Formula & Symmetry & Case & Functional & Remark & Result \\
\hline
an antiparallel bilayer of GaSe-type AlTe in AbbA BaaB stacking & - & sites lettered from the bottom, anions in capitals & HSE06 on r2SCAN+rVV10 geometries & not checked against measurements & VBM relative to the vacuum level above (at 0.12 of the way from Γ to K) -5.476 eV; layer-projected weight of the valence band maximum (VBM) on layer 1 from the bottom 50 %; layer-projected weight of the valence band maximum (VBM) on layer 2 from the bottom 50 %; conduction band edge at M with respect to the vacuum level above the slab -3.487 eV; CBM weight on layer 1 from the bottom 50 %; CBM weight on layer 2 from the bottom 50 % \\
amorphous SiO2 with 4.1 OH per nm² & - & band of the rock of CH3 bonded to N (mixed with the antisymmetric deformation of CH3 bonded to N; Si-N stretch of N bonded to two C and Si; the highest in wavenumber of 4 such; one mode per cell) at the reacting site after the step O-H* + SiMe2(NMe2)2 → O-SiMe(NMe2)2* + CH4, 1.5 nm² cell & rev-vdW-DF2 & not checked against measurements; one small patch, and a learned potential made the glass; the product may have lower forms & IR intensity per cell with the field normal to the surface 5.5 km/mol \\
a Si vacancy near the interface of SiO2 on Si0.75Ge0.25(001) strained to Si & - & 0.9 Å into the Si0.75Ge0.25 from interface 1 & HSE06 & one site in one model; shallow levels aren't counted; the defect moves or rebonds away from this site; includes a wider rearrangement of the stack & lowest-energy charge state with the Fermi level at the Si0.75Ge0.25 valence band edge 0.00 e; stable charge state at the CBM of Si0.75Ge0.25 -1 e \\
t-HfO2 (112) slab in vacuum (P42/nmc, 8 cation layers) & - & (a, b, c) = (3.6, 3.6, 5.2) Å for indexing, 2:1 F-for-O exchange on both faces, 3 O replaced per face per 36 Å² cell & r2SCAN+rVV10 & not checked against measurements; it may have no barrier to the lower form; only metastable & mean bond length of F bound to 1 cation (at the face with the lower vacuum level) 1.88 Å; mean Bader charge of F bound to 1 cation (at the face with the lower vacuum level) -0.64 e; average bond length of 2-fold coordinated F at the surface with the lower vacuum level 2.12 angstrom; avg. F Bader charge (bound to 2 cations, lower-E_vac face) -0.74 e; average bond length of 3-fold coordinated F at the surface with the lower vacuum level 2.17 angstrom; avg. F Bader charge (bound to 3 cations, lower-E_vac face) -0.77 e \\
gas-phase dissociation IrCp(CO)(NCMe)⁺ (rearranged) → Ir(CO)(NCMe) + Cp⁺ & - & NCMe: acetonitrile & ωB97M-V//ωB97X-D3(BJ) & not checked against measurements & energy of dissociation at 0 K 5.42 eV \\
indium gallium oxide (amorphous, 1 In per 2 Ga) & - & O atom (neighbours Ga at 1.93 Å (which has 5 O), Ga at 2.04 Å (5 O), In at 2.28 Å (6 O), In at 2.32 Å (6 O)), defect-free quenched configuration #4, spectral broadening 1 eV, measured ZnO peak used as the energy calibration standard & r2SCAN with a full core hole & not checked against measurements; a learned potential made the glass & absolute height of the 1st of 3 peaks in the oxygen K-edge absorption spectrum 1.31 Mb; O K-edge absorption cross section at the 2nd of 3 peaks 0.84 Mb; σ_abs at the 3rd of 3 O K-edge peaks 0.39 Mb \\
reaction Ni(Me-amd)2* + H* → Ni(Me-amd)* + HMe-amd* on Ni/Si-terminated NiSi(010) (axes b < a < c) & - & HMe-amd: N,N'-dimethylacetamidine, Me-amd: N,N'-dimethylacetamidinate & r2SCAN+rVV10//rev-vdW-DF2 & the same calculation in rev-vdW-DF2 missed its lab check; the surface itself rearranges; only an estimate, as no saddle converged & reaction barrier referenced to the separately adsorbed reactants 0.96 eV \\
gas-phase ligand exchange Ta((CH3)3CN)(N(CH3)2)3 + Al(CH3)2Cl → Ta((CH3)3CN)(N(CH3)2)2Cl + Al(N(CH3)2)(CH3)2 & - & - & PBE0-D3(BJ)//ωB97X-D3(BJ) & not checked against measurements & reaction enthalpy ΔHr (298 K) -18.8 kJ mol⁻¹ \\
Ru(dmbd)(CO)3 adsorbed on Ru(0001) precovered with 7.5 CO per nm² & - & 1.59 nm² cell, dmbd: 2,3-dimethylbutadiene & rev-vdW-DF2 & this method missed its lab check on clean surfaces; a ligand is bound by another atom than usual; an adsorbed state may be short-lived & shift in adsorption energy vs. the clean surface (positive if weaker) 0.45 eV \\
diamond cubic silicon & - & complex formed by Ga on a lattice site and a Co interstitial, charge 0, spin 1, about C3v symmetry, nucleus: Co with 1 Ga at 2.43 Å and 9 Si at 2.45 to 2.76 Å, part of the defect and with the most spin & DD-PBE0 on HSE06 geometries & - & Voronoi atomic spin population ρ 1.594 electrons \\
reaction Rh(C2H4)2(acac)* → Rh(CH3C(O)CHC(CH2)O)(C2H4)2* + H* on Rh(111) precovered with 7.6 CO per nm² & - & 1.57 nm² cell, acac: acetylacetonate & harmonic transition-state theory on RPBE//rev-vdW-DF2 & may be too fast, as any rise to the separated fragments isn't counted; the reactant is unbound in this method, so this means little & log10(kf/s⁻¹) at 200 °C 6.9; log10(kf/s⁻¹) at 300 °C 7.9; log10(kf/s⁻¹) at 400 °C 8.7 \\
Fe_6 on clean RuAl(110) & - & lowest-energy 3D or upright configuration & GGA-PBEsol & its magnetic state differs between methods & minimum Fe–Fe distance within the cluster 2.18 angstrom; minimum distance to surface Ru atoms 2.33 angstrom; cluster net charge from Bader analysis -0.13 e; net spin magnetisation of the cluster by Hirshfeld partitioning 10.9 μB; adhesion energy from a single-point free-cluster reference at the supported geometry (positive if bound) 13.34 eV \\
interstitial H in amorphous In-W oxide (In:W = 14:1) & - & Fermi level at the conduction band minimum, against ½H2 & HISS & a learned potential made the glass; not checked against measurements; single trapped electrons weren't searched, and may be lower in hybrids & σ(E_f) at the most stable site across samples, q = +1 0.20 eV; inter-sample SD of ΔEf at the energetically preferred site in the -1 charge state (only the hydride included in the -1 state) 0.23 eV \\
gaseous CoH2(SiHCl2)(PF3)3 & - & - & ωB97X-D3(BJ) & - & μ 2.70 D \\
Cl adatom on CH3O-precovered, Si-terminated TaSi2(10-12) (7.9 CH3O per nm²) & - & supercell area of 1.53 nm² & rev-vdW-DF2 & this method missed its lab check on clean surfaces; the surface itself rearranges; the layer rearranges into a lower form than its reference; an adsorbed state may be short-lived; the layer has a lower arrangement that the search missed; the search may have missed a lower arrangement of the layer; may include a further rebuilding of the surface & adsorbate binding energy (negative = attractive) -3.25 eV \\
Mg-alloyed Al(111), with a top-layer Mg fraction of 0.25 & - & - & GGA-PBEsol & the added element's arrangement is assumed & work function φ 3.79 eV \\
substitutional C on an O site near the amorphous HfO2/amorphous In2O3 interface & - & in the amorphous In2O3, 2.3 Å away from interface 1 & TASK & one site in one model; shallow levels aren't counted; includes a wider rearrangement of the stack & only stable charge state within the gap of amorphous In2O3 6 e \\
elementary step MoF5* → MoF4* + F* on NH-covered Mo(110) with 10.7 preadsorbed NH per nm² & - & supercell area of 1.12 nm² & harmonic transition-state theory on optB88-vdW//rev-vdW-DF2 & the same calculation in rev-vdW-DF2 missed its lab check on clean surfaces' barriers; the barrier may be too high, as the path starts above the reactants' lowest state; the saddle has no imaginary mode on a rigid slab; the layer rearranges into a higher form than its reference, and a lower one may exist; may be too fast, as any rise to the separated fragments isn't counted & log10 γ (reaction probability per gas-phase collision with the surface, no blocking by the layer, 300 °C) 0.0 \\
a-In–Ga–Zn–O with cation ratio In:Ga:Zn = 2:1:2 & - & O atom (bonded to 2 Ga and 1 Zn; 3.21 Å from the defect) at an O vacancy holding one H (charge -1; as H on metal; the missing O was bonded to 1 In, 1 Ga and 1 Zn; nearest metals Ga at 1.5 Å, Zn at 1.9 Å, In at 2.0 Å, Zn at 3.4 Å and Zn at 3.7 Å) & r²SCAN & such values missed their lab check; a learned potential made the glass; it may ionize in a larger cell; metals trap two of the electrons, and in HSE06 such forms are almost never as stable as charge +1; the sign means little, as η is near 1 & nuclear quadrupole coupling constant C_Q of ¹⁷O -4.23 MHz; electric field gradient asymmetry parameter 0.93 \\
gas-phase dissociative ionization e⁻ + CrCp(NH2) → CrCp + NH2⁺ + 2 e⁻ & - & - & PBE0-D3(BJ)//ωB97X-D3(BJ) & not checked against measurements & Eth (thermochemical, 0 K) 14.76 eV \\
tungsten disilicide & I4/mmm, No. 139 & free-standing (110) nanofilm (thickness 1.14 nm), 5 atomic layers thick, top surface covered by an ordered chlorine overlayer at 5.6 atoms nm⁻², T = 300 K, current ∥ [1-10] & r²SCAN & not checked against measurements & ballistic electrical conductance per unit width with a rigid -0.2 eV shift of the Fermi level 4.98 G₀/nm; ballistic electrical conductance per unit width with a rigid -0.1 eV shift of the Fermi level 5.47 G₀/nm; ballistic electrical conductance per unit width with a rigid +0.1 eV shift of the Fermi level 5.32 G₀/nm; ballistic electrical conductance per unit width with a rigid +0.2 eV shift of the Fermi level 5.48 G₀/nm \\
indium gallium oxide (amorphous, 1 In per 5 Ga) & - & O atom (bonded to 1 In and 2 Ga; 3.04 Å from the defect) (the higher in coupling of 2 such) at an O vacancy holding one H (charge -1; as H on metal; the missing O was bonded to 1 In and 2 Ga; nearest metals Ga at 1.4 Å, Ga at 1.6 Å, In at 2.4 Å, Ga at 2.8 Å and Ga at 3.4 Å) & HSE06 on r2SCAN geometries & such values missed their lab check; a learned potential made the glass; metals trap two of the electrons, and in HSE06 such forms are almost never as stable as charge +1 & nuclear quadrupole coupling constant C_Q of ¹⁷O 6.14 MHz \\
ditungsten nitride & I4_1/amd, No. 141 & free-standing (100) nanofilm (thickness 0.21 nm), 1-atomic-layer slab, [001] transport direction, 300 K & r²SCAN & not checked against measurements; magnetic here, unlike the bulk, perhaps spuriously & ballistic Landauer conductance per width 3.04 G₀/nm; area-specific ballistic conductance G_bal/A 1.10 ×10¹⁵ S/m²; (G_bal/A)/(G_bal/A)_bulk 1.52; fraction of bulk conductivity at the same constant scattering time 1.49; max(Gup, G_down)/G_total in the ballistic limit 50 % \\
the product complex of the gas-phase ligand exchange ZrF4 + SiH2I2 → ZrF3I + SiH2FI & - & singlet & r2SCAN-D4//ωB97X-D3(BJ) & not checked against measurements & H(298 K) − ΣH(free reactants, 298 K) -48.4 kJ mol⁻¹ \\